{"formula": "Bi₅SbTe₈S", "sg": "Cm", "xc": "r²SCAN+D4", "directionally averaged hole effective mass (harmonic mean) [m0]": 0.396}
{"formula": "Hf₄Te₃SH₄Br₄", "sg": "R3m", "xc": "r²SCAN+D3(BJ)", "directionally averaged hole effective mass (harmonic mean) [m0]": 0.648, "ΔE_mix vs. R3m HfSHBr and R3m HfTeHBr [meV/atom]": 2.512}
{"formula": "La₂GeI₂", "sg": "P3̄m1", "case": "sheet, 1-layer", "xc": "PBEsol+D3", "remark": "doubtful", "directionally averaged hole effective mass (harmonic mean) [m0]": 0.616}
{"formula": "zinc-blende BePo", "sg": "F-43m", "xc": "PBEsol", "directionally averaged hole effective mass (harmonic mean) [m0]": 0.180, "G_VRH [GPa]": 32.92, "E_VRH [GPa]": 81.41, "elastic stiffness coefficient c11 [GPa]": 82.98, "elastic stiffness coefficient c12 [GPa]": 35.77}
{"formula": "cesium rubidium rhodium oxide (Cs₂Rb₂RhO₄)", "sg": "Cm", "xc": "PBEsol", "remark": "doubtful", "directionally averaged hole effective mass (harmonic mean) [m0]": 3.057}
{"formula": "GaInAg₂GeO₆", "sg": "C2", "xc": "PBEsol", "directionally averaged hole effective mass (harmonic mean) [m0]": 1.770, "G_VRH [GPa]": 33.23, "E_VRH [GPa]": 90.33, "highest Gamma-point phonon wavenumber of the calculated cell [1/cm]": 634.8, "ΔE_mix vs. C2/m Ag₂In₂GeO₆ and C2/m Ag₂Ga₂GeO₆ [meV/atom]": 12.85, "Poisson's ratio from the Hill-averaged bulk and shear moduli": 0.359}
{"formula": "RhPCl2", "sg": "P3m1", "xc": "rVV10", "directionally averaged hole effective mass (harmonic mean) [m0]": 1.277, "G_VRH [GPa]": 19.29, "E_VRH [GPa]": 50.32, "elastic stiffness coefficient c11 [GPa]": 107.7, "elastic stiffness coefficient c12 [GPa]": 37.90}
{"formula": "ordered MgBr₀.₅I₁.₅", "sg": "Pm", "case": "sheet, 1-layer", "xc": "r²SCAN+rVV10", "directionally averaged hole effective mass (harmonic mean) [m0]": 0.502}
{"formula": "AlGa₄P₃As₂", "sg": "F222", "xc": "PBEsol", "remark": "doubtful: it relaxed to a cell whose proportions differ from the given one's by over 8%", "directionally averaged hole effective mass (harmonic mean) [m0]": 0.188}
{"formula": "KCs₃H₄S₂Se₂", "sg": "P1", "xc": "r2SCAN", "directionally averaged hole effective mass (harmonic mean) [m0]": 1.141, "median of the optical transition energies [eV]": 8.225, "ΔE_mix vs. P1̄ Cs₂H₂SSe and P1̄ K₂H₂SSe [meV/atom]": 11.96}
{"formula": "SnB₂O₃F₂", "sg": "P31m", "xc": "rVV10", "directionally averaged hole effective mass (harmonic mean) [m0]": 1.535, "G_VRH [GPa]": 50.53, "E_VRH [GPa]": 122.5, "elastic stiffness coefficient c11 [GPa]": 228.8, "elastic stiffness coefficient c12 [GPa]": 62.57}
{"formula": "ordered InSe₀.₇₅S₀.₂₅", "sg": "P2/m", "xc": "r²SCAN+D3(BJ)", "directionally averaged hole effective mass (harmonic mean) [m0]": 0.261}